Ni₃InSnSe₂ [R3̄m] by DFT (LDA) -> density of states N(E) averaged over approximately E_F ± 0.4 eV 0.548 states/eV per atom
YAuBi₂ [P4/mmm], Pb(Bi) center, on 1 of 16 sublattice sites by BEEF-vdW -> density of states N(E) averaged over approximately E_F ± 0.4 eV 0.491 states/eV per atom